When a Zr atom (bonded to 5 O at 2.05 to 2.42 Å; 2.4 Å from the defect's centre; 2.0 Å into the amorphous ZrO2 from the interface) at an O vacancy (charge +1; spin moment 1 μB; 3.1 Å into the amorphous ZrO2 from the interface) in a stack of amorphous Al2O3 with an amorphous ZrO2 overlayer is calculated with hybrid DFT (HSE06) (remark: one small model of the interface; includes a wider rearrangement of the stack), the q_Zr (IAO, ground state) is 1.38 e.